First-principles data

tetragonal ordered ZrIn0.8Al0.2 [P4/m, tetragonal], (310) face by r2SCAN => workfunction 3.88 eV
HgAs2O6 [P-31m] by PBEsol, with the gap widened to HSE06's => high-frequency dielectric constant with the band gap corrected to the HSE06 value 4.1, static relative permittivity εr with the bandgap opened to match HSE06 13.3
tetragonal zircon bismuth vanadium tetraoxide, (100) face by r2SCAN => ionization energy 7.67 eV
tetragonal CsTbTe4 [P4/nbm, tetragonal], (001) face by r2SCAN (remark: may be polar) => surface formation energy 0.55 J m⁻²